Simulation summary

With DFT (r2SCAN), we obtain for MnO3Sc [R3, #146] a net spin moment of 0.80 μB per atom. Calculations on CoNi4Y [Pmc2_1, #26] with DFT (r2SCAN) yield a net spin moment of 0.52 μB per atom. Calculations on CsLiS [P2_13, #198] with r²SCANh yield a net spin moment of 0.00 μB per atom. With r²SCAN+rVV10, we obtain for ThNTe [P4/nmm] a net spin moment of 0.00 μB per atom. With DFT (r2SCAN), we obtain for Ag3O2Rb [Cccm, #66] a net spin moment of 0.00 μB per atom. Calculations on Fe2WO6 [Pbcn] with r²SCAN+U+rVV10 yield a net spin moment of 0.00 μB per atom. With DFT (r2SCAN), we obtain for BaMgPb [P4/nmm, #129] a net spin moment of 0.00 μB per atom. Calculations on Sc4Os7Ge6 [Im-3m] with DFT-PBE yield a net spin moment of 0.00 μB per atom.